{"formula": "cyclo[C(CHCH)CHCHCHCHCH]_ad + O_ad → cyclo[C(CHC)CHCHCHCHCH]_ad + OH_ad on the (10-11) surface of Ru", "xc": "harmonic transition-state theory on optB88-vdW//rev-vdW-DF2", "remark": "the same calculation in rev-vdW-DF2 missed its lab check on barriers", "log10 of the forward rate constant in site⁻¹ s⁻¹ at 200 °C and unit coverages": -0.2, "log10 of the forward rate constant in site⁻¹ s⁻¹ at 300 °C and unit coverages": 2.1, "log10 of the forward rate constant in site⁻¹ s⁻¹ at 400 °C and unit coverages": 3.7, "log10 of the reverse reaction rate per site in s⁻¹ at unit coverages and 300 °C": 4.4}
{"formula": "NH2NH(a) → NH2N(a) + H(a) on the Mo(321) facet", "xc": "harmonic transition-state theory on optB88-vdW//rev-vdW-DF2", "remark": "the same calculation in rev-vdW-DF2 missed its lab check on barriers", "log10 of the forward rate constant in s⁻¹ at 200 °C": 5.1, "log10 of the forward rate constant in s⁻¹ at 300 °C": 6.5, "log10 of the forward rate constant in s⁻¹ at 400 °C": 7.6, "log10 of the reverse reaction rate per site in s⁻¹ at unit coverages and 300 °C": -0.3}